Formula & System & Theory & Shortest adsorbate–surface H–Cu distance (H of the adsorbate, Cu of the surface) [Å] & Height of the precursor Hf atom above the topmost heavy atom of the undisturbed layer [Å] & Bader net charge of the adsorbate [e] \\
\hline
Cu(111) (clean surface) & (cyclopentadienyl)tris(dimethylamido)hafnium adsorbed on a full inhibitor layer of pyrrole (bound by pyrrole → C4H4N* + ½ H2; 4.0 per nm²), less one molecule per cell,, 1.48 nm² cell & r2SCAN+rVV10 & 2.71 & 1.5 & 0.04 \\